compound	symmetry	case	functional	remark	result
tetragonal Ti$_{4}$Nb$_{4}$Zn	I4/mmm	neutral niobium-on-titanium antisite defect (NbTi), 27-atom host supercell	DFT (PBEsol)	-	near-Fermi-level density of states (DOS, window half-width ≈ 0.4 eV) 1.182 states/eV per atom
rhombohedral LaRh$_{6}$Se$_{8}$	R-3	boron substituting for selenium (BSe) (3-fold site), substituted fraction x = 1/16	DFT (r2SCAN)	-	unit-cell edge length a 9.391 Å; c-axis length 11.69 Å; mean dopant-site bond length (CN = 3) 1.955 Å; ΔV$_{atom}$/V$_{atom}$ -0.918 %
tetragonal BaMgAg (100) surface	P4/nmm	9.4 Å thick film	DFT (r2SCAN)	-	work function φ 2.74 eV
monoclinic Ba$_{2}$Bi$_{2}$S$_{5}$	C2/m	-	DD-r2SCANH+SOC	-	theoretical largest eigenvalue gap in the neighborhood of the Fermi level 1.613 eV; theoretical gap between the highest occupied and lowest unoccupied levels 1.613 eV
monoclinic HfSe$_{3}$	P2$_{1}$/m	silver substituting for selenium (AgSe) (site 2 of 3), substituted fraction x = 1/24	r2SCAN+rVV10	doubtful	ΔE$_{sub}$ 0.53 eV
monoclinic IrInO$_{4}$	P2$_{1}$/c	neutral indium-on-iridium antisite defect (InIr), 24-atom host supercell	hybrid DFT (HSE06)	-	near-Fermi-level density of states (DOS, window half-width ≈ 0.4 eV) 0.227 states/eV per atom
monoclinic Mg$_{3}$S$_{2}$Se	Cc	-	LAK	-	theoretical direct band gap 4.141 eV
ErAu4	I4/m	(101) surface, 3.5 Å film	DFT (LDA)	-	near-Fermi-level density of states (DOS, window half-width ≈ 0.2 eV) 4.009 states/eV per atom; degree of spin polarisation around E$_{F}$ -92.89 %; maximum local spin moment 2.456 Bohr magnetons
tetragonal ordered Mg$_{0.4}$Zn$_{0.6}$Se (100) surface	I-4m2	4.1 Å thick film	WC	doubtful: it includes the strain energy of another functional's geometry	γ$_{surf}$ 0.44 J/m2
cubic RhNiCuGa (110) surface	F-43m	8.2 Å thick film	optB88-vdW	doubtful: it includes the strain energy of another functional's geometry	γ$_{surf}$ 1.89 J/m2
trigonal In$_{4}$Al$_{2}$PAs$_{5}$	P3m1	neutral arsenic monovacancy (VAs) (site 2 of 5), 36-atom host supercell	SCAN0	doubtful: the step to a band edge, which was taken from another method's bands, may not hold here	theoretical gap between the highest occupied and lowest unoccupied levels 0.000 eV
trigonal PbZnSeTe	P3m1	atomically thin sheet, 2 ML	HSE06+D3	-	theoretical E$_{gap}$ 1.25 eV
trigonal La$_{2}$Pd$_{6}$In (10-11) surface	P-3m1	15.5 Å thick film	DFT (PBEsol)	-	γ$_{surf}$ 1.20 J/m2
monoclinic TaWSi$_{4}$	C2/m	neutral interstitial boron (B$_{i}$), 36-atom host supercell	r2SCAN+SOC	-	near-Fermi-level density of states (DOS, window half-width ≈ 0.4 eV) 0.195 states/eV per atom
rhombohedral Au$_{2}$GeSb (11-20) surface	R-3m	5.9 Å thick film	DFT (PBEsol)	-	γ$_{surf}$ 0.73 J/m2
orthorhombic V$_{3}$Cr (010) surface	Immm	6.2 Å thick film	DFT (r2SCAN)	-	γ$_{surf}$ 2.93 J/m2
Sr4SnO6	R-3c	Bi substituting for Sn, 1 in 4	DFT (PBEsol)	-	net spin magnetisation per cell 1 Bohr magnetons; maximum local spin moment 0.140 Bohr magnetons
cubic MgNbCo$_{2}$ (110) surface	Fm-3m	10.6 Å thick film	hybrid DFT (HSE06)	-	near-Fermi-level density of states (DOS, window half-width ≈ 0.2 eV) 0.446 states/eV per atom; degree of spin polarisation around E$_{F}$ 7.16 %; maximum local spin moment 1.742 Bohr magnetons
β-Si3N4	P63/m	Nb substituting for Si, 8.33% Nb	r2SCAN+rVV10	doubtful: differences from other cells or methods may come from unequal k-meshes, smearings or other settings	maximum local spin moment 0.453 Bohr magnetons
B4NP2As	Cm	(010) surface, 7.6 Å film	DFT (LDA)	-	conduction band minimum below the vacuum level 4.68 eV
tetragonal Mg$_{3}$Sc$_{4}$Rh (110) surface	P4/mmm	9.2 Å thick film	DFT (PBEsol)	-	γ$_{surf}$ 1.18 J/m2
NbWIrO9	P3	neutral O vacancy (next to 1 Nb and 1 W), 36-atom cell	DFT (LDA)	-	near-Fermi-level density of states (DOS, window half-width ≈ 0.4 eV) 0.352 states/eV per atom
orthorhombic SrCaInN (001) surface	Cmcm	4.9 Å thick film	DFT (r2SCAN)	doubtful	near-Fermi-level density of states (DOS, window half-width ≈ 0.2 eV) 0.387 states/eV per atom
monoclinic NiAg$_{2}$Cu$_{4}$	Cm	-	DFT (r2SCAN)	-	near-Fermi-level density of states (DOS, window half-width ≈ 0.4 eV) 0.423 states/eV per atom
monoclinic Mg$_{2}$Ge$_{2}$PSb$_{3}$	C2	-	DFT (PBEsol)	-	formation energy from the elements -0.08 eV/atom
monoclinic ordered ZrS$_{1.75}$Se$_{0.25}$	Cm	-	evGW0@r2SCAN	-	theoretical direct band gap 1.910 eV
Mg$_{3}$Hf$_{2}$TiN$_{6}$	-	thin film exposing the (100) face, about 13 Å thick, orientation given in the ordered crystal's axes, with zinc in place of the outermost magnesium	MS0	-	ionization energy 4.15 eV
stannite Cu$_{2}$HgSnSe$_{4}$	-	titanium substituting for copper (TiCu), substituted fraction x = 1/8	hybrid DFT (HSE06)	doubtful: it includes the strain energy of another functional's geometry	ΔE$_{sub}$ 0.21 eV
monoclinic Ga$_{2}$AlNP$_{2}$	Cm	neutral gallium-on-aluminum antisite defect (GaAl) (next to 1 N), 36-atom host supercell	HISS	-	theoretical largest eigenvalue gap in the neighborhood of the Fermi level 1.130 eV; theoretical gap between the highest occupied and lowest unoccupied levels 1.130 eV
tetragonal Ni$_{12}$ZnSb$_{3}$	P4/mmm	-	TM	-	near-Fermi-level density of states (DOS, window half-width ≈ 0.4 eV) 0.771 states/eV per atom
orthorhombic La$_{3}$InGe	Fmmm	-	DFT (PBEsol)	-	lowest q = 0 optical phonon frequency ν$_{opt}$ (minus sign if imaginary) 15.28 cm⁻¹
orthorhombic Al3GaInSb5(010)	Imm2	8.8 Å film	HSEsol	-	ionization energy 5.11 eV